Computed values

At the ωB97X-D3(BJ) level, an intermediate of the gas-phase ligand exchange Rh(Me-amd)(CO)2 + AlCl3 → RhCl(CO)2 + Al(Me-amd)Cl2 (singlet, with both the old and the new bonds; Me-amd: N,N'-dimethylacetamidinate) shows an entropy change from the isolated reactants at 298 K and 1 bar of -189.5 J/(mol K) and a Hirshfeld group charge Q of the atoms originating from the first reactant of 0.27 e. According to LAK with a full core hole on r²SCAN geometries, an O atom (neighbours Ga at 1.81 Å (which has 4 O), In at 2.05 Å (5 O), In at 2.22 Å (7 O)) in amorphous indium-gallium oxide (1:2 In:Ga) (non-defective cell, melt-quench realization 6, spectrum broadened by 1 eV, photon energies calibrated using the experimental ZnO peak) (remark: such values missed their lab check; a learned potential made the glass) has an oxygen K-edge XAS onset (0.25 Mb cross-section threshold) of 531.55 eV, a centroid energy of the O K-edge absorption spectrum between 528 and 548 eV of 538.72 eV, an E_peak (O K-edge XAS, peak 1 of 3) of 533.7 eV, an energy of the 2nd of 3 maxima in the oxygen K-edge X-ray absorption spectrum of 539.5 eV and a photon energy at the 3rd of 3 O K-edge absorption maxima of 546.0 eV. According to r²SCAN, Al on Hf's site next to a vacancy of O in monoclinic HfO2 (P21/c) (on the O site with 4 Hf neighbours at a mean 2.20 Å, net spin 0 μB at charge -1 and 1 μB at charge -2) (remark: the pair isn't bound at some charges; one charge would lose its carrier to a band; such values missed their lab check) has a reorganisation energy λ for q = -1, starting at the q = -2 equilibrium geometry of 0.77 eV, a Huang-Rhys parameter for charge state -1, from the relaxed geometry of charge state -2 of 20, an effective phonon energy ħΩ in charge state -1, along the -1/-2 configuration coordinate of 29 meV and an effective phonon energy ħΩ in charge state -2, along the -1/-2 configuration coordinate of 26 meV. According to HSE, N on O's site near the interface of amorphous SiO2 on amorphous InGaZnO4 (1.1 Å into the amorphous InGaZnO4 from interface 2) (remark: one site in one model; shallow levels aren't counted; the defect moves or rebonds away from this site; includes a wider rearrangement of the stack; a more oxidized form may be more stable; a charge that is stable in HSE06 wasn't tried in r2SCAN) has a stable charge state at the a-InGaZnO4 VBM of 5 e and a stable charge state at the CBM of amorphous InGaZnO4 of -1 e.